When MgBa2H6(111) in Fm-3m (4.6 Å thin film) is calculated with DFT-PBEsol, the specific surface energy is 0.30 J m-2.